Relaxed structures from a DFT study of Cu substituting for Si at the Σ3 (111)[1-10] symmetric tilt grain boundary in fluorite NiSi2

They can include metastable forms and reference structures, such as a clean host or a free molecule. Learned potentials proposed many of the starting structures, and made any amorphous part.

A periodic cell (CuNi70Si139), relaxed in r2SCAN with the first 14 atoms held:
210
Lattice="9.5214 -3.2983 0 7.6171 6.5966 0 0 0 32.7343" pbc="T T T"
Si 1.904 0 1.201
Si 5.713 0 1.201
Si 9.521 0 1.201
Si 3.809 3.298 1.201
Si 7.617 3.298 1.201
Si 11.426 3.298 1.201
Si 15.234 3.298 1.201
Si 1.904 0 31.534
Si 5.713 0 31.534
Si 9.521 0 31.534
Si 3.809 3.298 31.534
Si 7.617 3.298 31.534
Si 11.426 3.298 31.534
Si 15.234 3.298 31.534
Ni 3.808 -1.099 2.087
Ni 7.616 -1.098 2.087
Ni 11.425 -1.098 2.088
Ni 5.712 2.201 2.084
Ni 9.52 2.2 2.084
Ni 13.33 2.201 2.086
Ni 7.618 5.498 2.084
Si 9.52 -2.198 2.665
Si 3.809 1.101 2.664
Si 7.616 1.101 2.666
Si 11.425 1.102 2.663
Si 5.714 4.4 2.664
Si 9.521 4.399 2.664
Si 13.329 4.399 2.669
Si 3.808 -1.106 4.319
Si 7.614 -1.103 4.319
Si 11.424 -1.104 4.32
Si 5.711 2.196 4.316
Si 9.519 2.193 4.317
Si 13.331 2.196 4.319
Si 7.618 5.494 4.316
Ni 9.519 -2.203 5.121
Ni 3.809 1.094 5.12
Ni 7.613 1.098 5.122
Ni 11.426 1.098 5.12
Ni 5.717 4.396 5.12
Ni 9.521 4.39 5.121
Ni 13.329 4.393 5.129
Si 1.903 -0.006 5.841
Si 9.518 -0.002 5.842
Si 3.811 3.296 5.839
Si 5.712 -0.004 5.852
Si 7.617 3.295 5.853
Si 11.425 3.294 5.852
Si 15.234 3.294 5.853
Si 9.516 -2.204 7.429
Si 3.808 1.091 7.428
Si 7.611 1.096 7.431
Si 11.425 1.096 7.428
Si 5.715 4.394 7.429
Si 9.52 4.387 7.43
Si 13.327 4.391 7.437
Ni 1.901 -0.011 8.185
Ni 5.711 -0.006 8.207
Ni 9.516 -0.002 8.186
Ni 3.813 3.294 8.183
Ni 7.617 3.293 8.213
Ni 11.424 3.291 8.207
Ni 15.233 3.292 8.208
Si 11.425 -1.105 8.943
Si 3.803 -1.104 8.975
Si 7.62 -1.102 8.976
Si 5.707 2.192 8.977
Si 9.523 2.189 8.979
Si 13.33 2.188 8.975
Si 7.619 5.497 8.979
Si 1.899 -0.006 10.545
Si 9.518 -0.004 10.546
Si 3.807 3.292 10.543
Si 5.7 -0.001 10.567
Si 7.614 3.293 10.564
Si 11.423 3.282 10.567
Si 15.24 3.298 10.567
Ni 11.424 -1.104 11.202
Ni 3.799 -1.101 11.279
Ni 7.621 -1.103 11.28
Ni 5.705 2.193 11.284
Ni 9.522 2.189 11.289
Ni 13.325 2.186 11.279
Ni 7.616 5.498 11.288
Si 9.561 -2.177 12.121
Si 11.425 1.047 12.119
Si 3.766 1.116 12.116
Si 7.614 1.094 12.069
Si 5.711 4.392 12.069
Si 9.518 4.392 12.07
Si 13.327 4.392 12.062
Si 3.801 -1.124 13.722
Si 7.597 -1.106 13.723
Si 5.733 2.17 13.732
Si 9.514 2.222 13.736
Si 13.332 2.195 13.721
Si 7.579 5.47 13.736
Cu 11.417 -1.11 13.756
Ni 3.905 1.025 14.347
Ni 7.645 1.088 14.3
Ni 5.685 4.355 14.3
Ni 9.496 4.419 14.301
Ni 13.321 4.387 14.289
Ni 9.406 -2.269 14.353
Ni 11.421 1.211 14.351
Si 13.259 -0.053 15.105
Si 9.58 -0.044 15.104
Si 1.895 0.065 15.104
Si 5.761 -0.037 15.168
Si 7.608 3.288 15.165
Si 15.172 3.252 15.169
Si 11.413 3.351 15.168
Si 1.898 -0.019 17.512
Si 9.513 -0.014 17.512
Si 3.805 3.284 17.512
Si 5.712 -0.018 17.556
Si 7.612 3.283 17.553
Si 11.419 3.288 17.555
Si 15.223 3.279 17.556
Ni 9.515 -2.216 18.412
Ni 3.802 1.082 18.411
Ni 7.616 1.082 18.423
Ni 11.421 1.081 18.411
Ni 5.705 4.377 18.423
Ni 9.514 4.383 18.423
Ni 13.324 4.38 18.432
Si 3.799 -1.113 19.002
Si 7.616 -1.116 19.002
Si 11.42 -1.118 18.982
Si 5.704 2.179 18.996
Si 9.519 2.179 18.997
Si 13.322 2.175 19.001
Si 7.611 5.482 18.997
Si 9.521 -2.209 20.647
Si 3.807 1.09 20.647
Si 11.424 1.088 20.646
Si 7.618 1.088 20.655
Si 5.71 4.387 20.655
Si 9.521 4.389 20.655
Si 13.329 4.387 20.661
Ni 11.424 -1.11 21.448
Ni 3.807 -1.108 21.457
Ni 7.618 -1.11 21.457
Ni 5.711 2.187 21.454
Ni 9.522 2.189 21.454
Ni 13.327 2.187 21.457
Ni 7.615 5.488 21.453
Si 1.902 -0.009 22.179
Si 5.712 -0.01 22.181
Si 9.522 -0.01 22.179
Si 3.807 3.286 22.179
Si 7.616 3.288 22.178
Si 11.425 3.288 22.181
Si 15.233 3.288 22.18
Si 3.807 -1.107 23.765
Si 7.617 -1.107 23.765
Si 11.424 -1.108 23.76
Si 5.711 2.191 23.764
Si 9.521 2.191 23.764
Si 13.328 2.19 23.765
Si 7.616 5.49 23.763
Ni 1.901 -0.007 24.532
Ni 5.711 -0.008 24.534
Ni 9.52 -0.008 24.532
Ni 3.805 3.289 24.532
Ni 7.615 3.29 24.531
Ni 11.423 3.29 24.533
Ni 15.232 3.29 24.533
Si 9.517 -2.207 25.303
Si 3.805 1.091 25.303
Si 7.614 1.091 25.302
Si 11.422 1.091 25.303
Si 5.709 4.389 25.302
Si 9.517 4.39 25.302
Si 13.326 4.389 25.303
Si 1.9 -0.006 26.887
Si 5.709 -0.006 26.888
Si 9.518 -0.006 26.887
Si 3.804 3.292 26.887
Si 7.613 3.292 26.886
Si 11.422 3.292 26.887
Si 15.23 3.292 26.887
Ni 9.517 -2.205 27.611
Ni 3.805 1.093 27.611
Ni 7.614 1.093 27.61
Ni 11.422 1.093 27.611
Ni 5.709 4.391 27.61
Ni 9.517 4.392 27.61
Ni 13.326 4.392 27.611
Si 3.804 -1.106 28.416
Si 7.613 -1.105 28.416
Si 11.421 -1.106 28.416
Si 5.709 2.193 28.416
Si 9.517 2.193 28.416
Si 13.326 2.192 28.416
Si 7.613 5.491 28.416
Si 9.521 -2.197 30.07
Si 3.809 1.101 30.07
Si 7.617 1.102 30.069
Si 11.426 1.102 30.069
Si 5.713 4.4 30.069
Si 9.521 4.4 30.069
Si 13.33 4.4 30.07
Ni 3.808 -1.098 30.648
Ni 7.617 -1.097 30.648
Ni 11.425 -1.098 30.648
Ni 5.713 2.201 30.648
Ni 9.521 2.201 30.648
Ni 13.33 2.2 30.648
Ni 7.617 5.499 30.648

A periodic cell (CuNi70Si139), relaxed in r2SCAN with the first 14 atoms held:
210
Lattice="9.5214 -3.2983 0 7.6171 6.5966 0 0 0 32.7343" pbc="T T T"
Si 1.904 0 1.201
Si 5.713 0 1.201
Si 9.521 0 1.201
Si 3.809 3.298 1.201
Si 7.617 3.298 1.201
Si 11.426 3.298 1.201
Si 15.234 3.298 1.201
Si 1.904 0 31.534
Si 5.713 0 31.534
Si 9.521 0 31.534
Si 3.809 3.298 31.534
Si 7.617 3.298 31.534
Si 11.426 3.298 31.534
Si 15.234 3.298 31.534
Ni 3.809 -1.098 2.086
Ni 7.617 -1.098 2.085
Ni 11.425 -1.098 2.086
Ni 5.712 2.2 2.085
Ni 9.521 2.2 2.085
Ni 13.33 2.2 2.086
Ni 7.617 5.498 2.086
Si 9.521 -2.197 2.664
Si 3.809 1.101 2.663
Si 7.617 1.101 2.663
Si 11.426 1.101 2.664
Si 5.713 4.399 2.665
Si 9.522 4.399 2.664
Si 13.33 4.399 2.665
Si 3.808 -1.105 4.317
Si 7.616 -1.105 4.317
Si 11.426 -1.105 4.318
Si 5.713 2.194 4.316
Si 9.521 2.194 4.317
Si 13.329 2.193 4.317
Si 7.617 5.493 4.318
Ni 9.521 -2.203 5.123
Ni 3.81 1.094 5.121
Ni 7.617 1.095 5.122
Ni 11.426 1.094 5.122
Ni 5.713 4.393 5.122
Ni 9.521 4.393 5.122
Ni 13.33 4.393 5.122
Si 1.905 -0.005 5.843
Si 5.713 -0.005 5.846
Si 9.521 -0.004 5.847
Si 3.809 3.294 5.845
Si 7.617 3.294 5.846
Si 11.426 3.293 5.846
Si 15.234 3.293 5.846
Si 9.52 -2.205 7.428
Si 3.808 1.091 7.428
Si 7.616 1.093 7.429
Si 11.424 1.092 7.428
Si 5.712 4.389 7.428
Si 9.52 4.39 7.428
Si 13.329 4.391 7.429
Ni 1.904 -0.007 8.192
Ni 5.714 -0.007 8.201
Ni 9.519 -0.006 8.201
Ni 3.806 3.292 8.198
Ni 7.617 3.29 8.2
Ni 11.427 3.291 8.198
Ni 15.234 3.289 8.199
Si 3.807 -1.106 8.967
Si 7.617 -1.11 8.969
Si 11.424 -1.109 8.966
Si 5.712 2.193 8.967
Si 9.524 2.193 8.97
Si 13.33 2.191 8.97
Si 7.62 5.49 8.967
Si 1.903 -0.008 10.547
Si 5.708 -0.008 10.552
Si 9.522 -0.01 10.552
Si 3.805 3.29 10.551
Si 7.617 3.294 10.552
Si 11.425 3.293 10.552
Si 15.235 3.289 10.552
Ni 3.804 -1.104 11.272
Ni 7.617 -1.113 11.278
Ni 11.422 -1.111 11.271
Ni 5.706 2.194 11.275
Ni 9.525 2.196 11.28
Ni 13.329 2.191 11.28
Ni 7.621 5.491 11.272
Si 9.53 -2.214 12.079
Si 3.797 1.089 12.075
Si 7.616 1.092 12.053
Si 11.427 1.079 12.07
Si 5.723 4.398 12.07
Si 9.523 4.403 12.081
Si 13.318 4.395 12.07
Si 7.585 -1.106 13.721
Si 5.729 2.203 13.718
Si 9.524 2.158 13.722
Si 13.325 2.184 13.724
Si 3.778 -1.105 13.774
Si 11.426 -1.14 13.774
Si 7.632 5.501 13.774
Ni 9.461 -2.174 14.305
Ni 3.865 1.114 14.299
Ni 7.613 1.086 14.277
Ni 11.428 1.082 14.295
Ni 9.51 4.317 14.307
Ni 5.707 4.39 14.295
Ni 13.319 4.379 14.295
Cu 1.903 -0.011 15.215
Si 5.727 -0.014 15.166
Si 9.51 0.006 15.166
Si 3.815 3.3 15.163
Si 7.599 3.269 15.168
Si 11.431 3.267 15.164
Si 15.211 3.286 15.163
Si 1.899 -0.02 17.53
Si 5.718 -0.021 17.557
Si 9.514 -0.008 17.557
Si 3.81 3.292 17.555
Si 7.604 3.273 17.559
Si 11.427 3.268 17.554
Si 15.216 3.279 17.554
Ni 9.517 -2.219 18.41
Ni 3.803 1.079 18.41
Ni 7.612 1.079 18.441
Ni 11.423 1.074 18.435
Ni 5.711 4.383 18.436
Ni 9.517 4.378 18.411
Ni 13.32 4.379 18.435
Si 3.797 -1.117 19.009
Si 7.612 -1.123 19.005
Si 11.421 -1.127 19.01
Si 5.705 2.181 19.006
Si 9.519 2.179 19.007
Si 13.325 2.179 19.01
Si 7.618 5.481 19.01
Si 9.522 -2.213 20.651
Si 3.806 1.087 20.651
Si 7.617 1.087 20.669
Si 11.426 1.085 20.665
Si 5.713 4.387 20.666
Si 9.522 4.387 20.652
Si 13.328 4.386 20.665
Ni 3.803 -1.107 21.457
Ni 7.619 -1.114 21.457
Ni 11.424 -1.118 21.458
Ni 5.709 2.186 21.457
Ni 9.522 2.19 21.458
Ni 13.329 2.187 21.464
Ni 7.622 5.487 21.458
Si 1.904 -0.012 22.195
Si 5.712 -0.013 22.184
Si 9.522 -0.012 22.185
Si 3.806 3.285 22.186
Si 7.616 3.287 22.185
Si 11.425 3.29 22.187
Si 15.236 3.286 22.186
Si 3.806 -1.107 23.768
Si 7.617 -1.11 23.769
Si 11.424 -1.112 23.768
Si 5.711 2.19 23.769
Si 9.522 2.191 23.769
Si 13.329 2.189 23.773
Si 7.62 5.489 23.768
Ni 1.903 -0.009 24.546
Ni 5.712 -0.01 24.535
Ni 9.52 -0.009 24.535
Ni 3.805 3.288 24.537
Ni 7.615 3.289 24.535
Ni 11.424 3.291 24.537
Ni 15.233 3.288 24.537
Si 9.518 -2.207 25.308
Si 3.806 1.09 25.309
Si 7.614 1.09 25.306
Si 11.422 1.091 25.306
Si 5.709 4.387 25.307
Si 9.517 4.388 25.309
Si 13.328 4.389 25.307
Si 1.901 -0.006 26.894
Si 5.71 -0.007 26.89
Si 9.518 -0.007 26.89
Si 3.805 3.291 26.891
Si 7.614 3.291 26.89
Si 11.422 3.291 26.891
Si 15.231 3.291 26.891
Ni 9.518 -2.204 27.615
Ni 3.807 1.093 27.616
Ni 7.614 1.093 27.613
Ni 11.423 1.093 27.613
Ni 5.71 4.391 27.613
Ni 9.518 4.39 27.615
Ni 13.327 4.391 27.614
Si 3.805 -1.106 28.418
Si 7.613 -1.106 28.419
Si 11.422 -1.106 28.417
Si 5.71 2.193 28.419
Si 9.518 2.192 28.419
Si 13.327 2.192 28.418
Si 7.614 5.491 28.418
Si 9.522 -2.196 30.071
Si 3.809 1.102 30.073
Si 7.617 1.102 30.072
Si 11.425 1.102 30.072
Si 5.713 4.399 30.072
Si 9.521 4.4 30.072
Si 13.33 4.399 30.072
Ni 3.809 -1.098 30.649
Ni 7.617 -1.098 30.65
Ni 11.426 -1.097 30.648
Ni 9.521 2.201 30.65
Ni 13.33 2.2 30.649
Ni 7.617 5.499 30.649
Ni 5.713 2.2 30.651

A slab (CuNi70Si139), relaxed in r2SCAN with the first 14 atoms held:
210
Lattice="9.5214 -3.2983 0 7.6171 6.5966 0 0 0 43.03" pbc="T T F"
Si 1.901 0.006 20.323
Si 5.709 0.006 20.323
Si 9.518 0.006 20.323
Si 13.326 0.006 20.323
Si 7.613 3.304 20.323
Si 11.422 3.304 20.323
Si 15.231 3.304 20.323
Si 1.901 0.006 22.709
Si 5.709 0.006 22.709
Si 9.518 0.006 22.709
Si 13.326 0.006 22.709
Si 7.613 3.304 22.709
Si 11.422 3.304 22.709
Si 15.231 3.304 22.709
Si 1.921 0.018 6.488
Si 5.729 0.018 6.488
Si 9.538 0.018 6.488
Si 13.346 0.018 6.488
Si 7.633 3.316 6.488
Si 11.442 3.316 6.488
Si 15.251 3.316 6.488
Ni 9.536 -2.18 7.195
Ni 3.824 1.118 7.195
Ni 7.632 1.118 7.195
Ni 11.441 1.118 7.195
Ni 5.728 4.416 7.195
Ni 9.536 4.416 7.195
Ni 13.345 4.416 7.195
Si 3.824 -1.08 7.887
Si 7.632 -1.08 7.887
Si 11.441 -1.08 7.887
Si 5.728 2.218 7.887
Si 9.537 2.218 7.887
Si 13.345 2.218 7.887
Si 7.632 5.516 7.887
Si 9.534 -2.184 9.476
Si 3.821 1.114 9.476
Si 7.63 1.114 9.476
Si 11.438 1.114 9.476
Si 5.726 4.412 9.476
Si 9.534 4.412 9.476
Si 13.343 4.412 9.476
Ni 3.821 -1.085 10.258
Ni 7.63 -1.085 10.258
Ni 11.438 -1.085 10.258
Ni 5.725 2.213 10.258
Ni 9.534 2.213 10.258
Ni 13.342 2.213 10.258
Ni 7.63 5.512 10.258
Si 1.916 0.014 11.029
Si 5.724 0.014 11.029
Si 9.533 0.014 11.029
Si 13.341 0.014 11.029
Si 7.628 3.312 11.029
Si 11.437 3.312 11.029
Si 15.246 3.312 11.029
Si 3.814 -1.088 12.581
Si 7.623 -1.088 12.581
Si 11.431 -1.088 12.581
Si 5.719 2.21 12.581
Si 9.527 2.21 12.581
Si 13.336 2.21 12.581
Si 7.623 5.509 12.581
Ni 1.91 0.012 13.36
Ni 5.718 0.012 13.36
Ni 9.527 0.012 13.36
Ni 13.336 0.012 13.36
Ni 7.623 3.311 13.36
Ni 11.431 3.311 13.36
Ni 15.24 3.311 13.36
Si 9.526 -2.186 14.13
Si 3.813 1.112 14.13
Si 7.622 1.112 14.13
Si 11.431 1.112 14.13
Si 5.718 4.41 14.13
Si 9.526 4.41 14.13
Si 13.335 4.41 14.13
Si 1.903 0.009 15.705
Si 5.712 0.009 15.705
Si 9.52 0.009 15.705
Si 13.329 0.009 15.705
Si 7.616 3.307 15.705
Si 11.425 3.307 15.705
Si 15.233 3.307 15.705
Ni 9.52 -2.19 16.433
Ni 3.807 1.108 16.434
Ni 7.615 1.108 16.434
Ni 11.424 1.108 16.434
Ni 5.711 4.406 16.433
Ni 9.52 4.406 16.434
Ni 13.328 4.406 16.433
Si 3.807 -1.09 17.223
Si 7.616 -1.09 17.223
Si 11.424 -1.09 17.223
Si 5.711 2.208 17.223
Si 9.52 2.208 17.223
Si 13.329 2.208 17.223
Si 7.616 5.507 17.223
Si 9.518 -2.195 18.884
Si 3.805 1.103 18.884
Si 7.614 1.103 18.884
Si 11.422 1.103 18.884
Si 5.71 4.401 18.884
Si 9.518 4.401 18.884
Si 13.327 4.401 18.884
Ni 3.806 -1.096 19.449
Ni 7.614 -1.095 19.449
Ni 11.423 -1.095 19.449
Ni 5.71 2.203 19.449
Ni 9.518 2.203 19.449
Ni 13.327 2.203 19.449
Ni 7.614 5.501 19.449
Ni 3.809 -1.095 23.584
Ni 7.616 -1.096 23.587
Ni 11.423 -1.098 23.584
Ni 5.709 2.204 23.584
Ni 9.519 2.203 23.585
Ni 13.328 2.203 23.587
Ni 7.615 5.5 23.587
Si 9.519 -2.196 24.149
Si 7.613 1.103 24.144
Si 11.424 1.101 24.144
Si 5.71 4.401 24.149
Si 9.521 4.402 24.144
Si 13.329 4.401 24.149
Si 3.807 1.103 24.15
Si 3.813 -1.086 25.81
Si 7.616 -1.088 25.812
Si 11.424 -1.094 25.81
Si 5.706 2.213 25.81
Si 9.52 2.21 25.811
Si 13.328 2.209 25.813
Si 7.616 5.507 25.812
Ni 9.52 -2.192 26.606
Ni 3.807 1.11 26.605
Ni 7.608 1.114 26.594
Ni 11.424 1.101 26.594
Ni 5.709 4.409 26.605
Ni 9.528 4.413 26.594
Ni 13.331 4.409 26.605
Si 1.905 0.012 27.332
Si 5.711 0.01 27.332
Si 9.514 0.011 27.316
Si 13.33 0.008 27.332
Si 7.622 3.314 27.315
Si 11.428 3.301 27.316
Si 15.234 3.308 27.333
Si 9.523 -2.185 28.911
Si 3.811 1.112 28.913
Si 7.603 1.122 28.897
Si 11.427 1.091 28.898
Si 5.717 4.41 28.91
Si 9.541 4.42 28.898
Si 13.332 4.408 28.91
Ni 9.5 0.016 29.648
Ni 7.636 3.328 29.648
Ni 11.436 3.286 29.648
Ni 1.913 0.018 29.678
Ni 5.708 0.013 29.677
Ni 3.814 3.302 29.678
Ni 15.237 3.309 29.677
Si 3.81 -1.103 30.447
Si 11.417 -1.08 30.448
Si 5.729 2.214 30.448
Si 9.524 2.209 30.437
Si 7.595 -1.082 30.46
Si 13.338 2.183 30.461
Si 7.639 5.524 30.46
Si 9.472 0.024 31.981
Si 11.448 3.255 31.98
Si 15.24 3.308 32.006
Si 7.661 3.35 31.98
Si 5.643 0.046 32.058
Si 1.979 0.058 32.06
Si 3.821 3.224 32.059
Ni 3.808 -1.219 32.725
Ni 11.322 -1.018 32.725
Ni 9.526 2.21 32.746
Ni 5.835 2.266 32.724
Ni 7.582 -1.095 32.76
Ni 13.359 2.174 32.761
Ni 7.639 5.544 32.76
Si 9.511 -2.169 33.537
Cu 3.812 1.108 33.514
Si 7.629 1.102 33.535
Si 11.43 1.117 33.535
Si 5.744 4.408 33.536
Si 9.518 4.404 33.534
Si 13.324 4.382 33.537
Si 7.624 -1.087 35.12
Si 11.487 -1.116 35.075
Si 3.814 -1.022 35.075
Si 5.665 2.181 35.075
Si 9.527 2.213 35.108
Si 13.338 2.213 35.119
Si 7.622 5.513 35.118
Ni 9.532 -2.189 35.815
Ni 7.625 1.107 35.811
Ni 11.435 1.118 35.811
Ni 5.714 4.408 35.814
Ni 9.521 4.412 35.81
Ni 13.337 4.416 35.816
Ni 3.815 1.113 36.007
Si 1.913 0.01 36.519
Si 5.719 0.014 36.52
Si 9.548 0.002 36.489
Si 13.333 0.011 36.521
Si 7.605 3.296 36.489
Si 11.429 3.333 36.489
Si 15.24 3.309 36.515

A slab (CuNi70Si139), relaxed in r2SCAN with the first 14 atoms held:
210
Lattice="9.5214 -3.2983 0 7.6171 6.5966 0 0 0 43.03" pbc="T T F"
Si 1.901 0.006 20.323
Si 5.709 0.006 20.323
Si 9.518 0.006 20.323
Si 13.326 0.006 20.323
Si 7.613 3.304 20.323
Si 11.422 3.304 20.323
Si 15.231 3.304 20.323
Si 1.901 0.006 22.709
Si 5.709 0.006 22.709
Si 9.518 0.006 22.709
Si 13.326 0.006 22.709
Si 7.613 3.304 22.709
Si 11.422 3.304 22.709
Si 15.231 3.304 22.709
Si 1.921 0.019 6.488
Si 5.73 0.019 6.488
Si 9.539 0.019 6.488
Si 13.347 0.019 6.488
Si 7.634 3.317 6.488
Si 11.443 3.317 6.488
Si 15.251 3.317 6.488
Ni 9.537 -2.179 7.195
Ni 3.824 1.119 7.195
Ni 7.633 1.119 7.195
Ni 11.441 1.119 7.195
Ni 5.729 4.417 7.195
Ni 9.537 4.417 7.195
Ni 13.346 4.417 7.195
Si 3.825 -1.079 7.887
Si 7.633 -1.079 7.887
Si 11.442 -1.079 7.887
Si 5.729 2.219 7.887
Si 9.537 2.219 7.887
Si 13.346 2.219 7.887
Si 7.633 5.517 7.887
Si 9.535 -2.183 9.476
Si 3.822 1.115 9.476
Si 7.631 1.115 9.476
Si 11.439 1.115 9.476
Si 5.726 4.413 9.476
Si 9.535 4.413 9.476
Si 13.343 4.413 9.476
Ni 3.822 -1.084 10.258
Ni 7.63 -1.084 10.258
Ni 11.439 -1.084 10.258
Ni 5.726 2.214 10.258
Ni 9.534 2.214 10.258
Ni 13.343 2.214 10.258
Ni 7.63 5.513 10.258
Si 1.916 0.015 11.029
Si 5.725 0.015 11.028
Si 9.533 0.015 11.029
Si 13.342 0.015 11.028
Si 7.629 3.313 11.029
Si 11.438 3.313 11.029
Si 15.246 3.313 11.029
Si 3.815 -1.087 12.581
Si 7.623 -1.087 12.581
Si 11.432 -1.087 12.581
Si 5.719 2.211 12.581
Si 9.528 2.211 12.581
Si 13.336 2.211 12.581
Si 7.624 5.509 12.581
Ni 1.91 0.013 13.36
Ni 5.719 0.013 13.36
Ni 9.528 0.013 13.36
Ni 13.336 0.013 13.36
Ni 7.623 3.311 13.36
Ni 11.432 3.311 13.36
Ni 15.241 3.311 13.36
Si 9.527 -2.186 14.13
Si 3.814 1.112 14.13
Si 7.623 1.112 14.13
Si 11.431 1.112 14.13
Si 5.718 4.411 14.13
Si 9.527 4.411 14.13
Si 13.335 4.411 14.13
Si 1.904 0.009 15.704
Si 5.712 0.009 15.705
Si 9.521 0.009 15.705
Si 13.329 0.009 15.704
Si 7.617 3.308 15.705
Si 11.425 3.307 15.705
Si 15.234 3.307 15.705
Ni 9.52 -2.19 16.433
Ni 3.807 1.108 16.433
Ni 7.616 1.108 16.433
Ni 11.424 1.108 16.434
Ni 5.711 4.407 16.433
Ni 9.52 4.407 16.433
Ni 13.329 4.407 16.433
Si 3.807 -1.09 17.223
Si 7.616 -1.09 17.223
Si 11.424 -1.09 17.224
Si 5.712 2.208 17.223
Si 9.52 2.209 17.223
Si 13.329 2.209 17.223
Si 7.616 5.507 17.223
Si 9.518 -2.195 18.884
Si 3.805 1.103 18.883
Si 7.614 1.103 18.884
Si 11.423 1.103 18.883
Si 5.71 4.401 18.884
Si 9.518 4.401 18.884
Si 13.327 4.401 18.883
Ni 3.806 -1.095 19.449
Ni 7.614 -1.095 19.449
Ni 11.423 -1.095 19.45
Ni 5.71 2.203 19.448
Ni 9.518 2.203 19.449
Ni 13.327 2.203 19.449
Ni 7.614 5.501 19.449
Ni 3.808 -1.096 23.587
Ni 7.615 -1.096 23.587
Ni 11.424 -1.095 23.589
Ni 5.709 2.204 23.581
Ni 9.52 2.201 23.582
Ni 13.328 2.203 23.587
Ni 7.617 5.502 23.582
Si 9.52 -2.196 24.148
Si 3.808 1.103 24.148
Si 7.614 1.103 24.144
Si 11.424 1.103 24.149
Si 5.713 4.402 24.145
Si 9.52 4.399 24.145
Si 13.328 4.401 24.152
Si 3.808 -1.091 25.813
Si 7.614 -1.088 25.813
Si 11.424 -1.089 25.814
Si 5.706 2.213 25.808
Si 9.52 2.203 25.808
Si 13.33 2.211 25.813
Si 7.622 5.51 25.808
Ni 9.519 -2.189 26.604
Ni 3.808 1.107 26.604
Ni 7.606 1.114 26.593
Ni 11.426 1.11 26.605
Ni 5.721 4.413 26.593
Ni 9.521 4.397 26.594
Ni 13.329 4.408 26.609
Si 1.904 0.001 27.314
Si 5.712 0.009 27.333
Si 9.514 0.015 27.314
Si 13.338 0.013 27.314
Si 7.617 3.308 27.33
Si 11.426 3.308 27.334
Si 15.234 3.308 27.333
Si 9.521 -2.187 28.906
Si 3.812 1.107 28.906
Si 7.607 1.114 28.898
Si 11.43 1.112 28.906
Si 5.726 4.417 28.899
Si 9.526 4.395 28.899
Si 13.333 4.408 28.914
Ni 1.907 -0.012 29.646
Ni 9.506 0.022 29.646
Ni 3.831 3.318 29.645
Ni 5.714 0.008 29.682
Ni 7.62 3.308 29.681
Ni 11.432 3.307 29.683
Ni 15.237 3.311 29.682
Si 11.429 -1.09 30.372
Si 3.809 -1.092 30.466
Si 7.621 -1.087 30.467
Si 5.713 2.207 30.463
Si 9.527 2.205 30.464
Si 13.336 2.205 30.466
Si 7.622 5.509 30.463
Si 1.91 0.005 31.991
Si 5.71 0.012 32.027
Si 9.525 0.011 31.992
Si 3.819 3.307 31.992
Si 7.623 3.307 32.018
Si 11.434 3.296 32.028
Si 15.249 3.313 32.027
Ni 11.432 -1.091 32.594
Ni 3.815 -1.085 32.783
Ni 7.63 -1.093 32.783
Ni 5.716 2.202 32.78
Ni 9.533 2.206 32.78
Ni 13.332 2.202 32.783
Ni 7.622 5.511 32.779
Si 9.597 -2.153 33.621
Si 11.43 1.026 33.62
Si 3.745 1.147 33.621
Si 7.632 1.102 33.566
Si 5.711 4.399 33.566
Si 9.526 4.415 33.565
Si 13.336 4.404 33.57
Cu 11.431 -1.091 35.032
Si 7.586 5.498 35.15
Si 3.826 -1.095 35.154
Si 7.614 -1.094 35.154
Si 5.747 2.182 35.15
Si 9.538 2.247 35.151
Si 13.337 2.22 35.154
Ni 7.676 1.103 35.836
Ni 5.688 4.366 35.835
Ni 13.337 4.407 35.848
Ni 9.508 4.457 35.834
Ni 9.433 -2.242 35.903
Ni 3.908 1.054 35.903
Ni 11.433 1.216 35.902
Si 9.613 -0.037 36.423
Si 13.254 -0.044 36.423
Si 1.907 0.105 36.423
Si 7.624 3.307 36.544
Si 5.773 0 36.572
Si 15.207 3.263 36.573
Si 11.412 3.357 36.572
